DFT results

crystal	system	functional	remark	stable charge state across the 4H-SiC band gap [e]
C on Si's site near the interface of SiO2 on the polar faces of 4H-SiC	6.4 Å into the 4H-SiC from interface 2, the C face, (000-1), of 4H-SiC against SiO2	hybrid DFT (HSE06)	one site in one model; shallow levels aren't counted	0.00